Within PBE, Zn4SSe2Te [Pm, #6] is found to have a ρ of 4.980 g cm⁻³, an average nearest-neighbor distance of 2.445 Å, an a of 6.693 Å, a unit-cell parameter b of 4.085 Å, a c of 7.063 Å and a ∠(a, c) of the conventional cell of 90.01 degrees.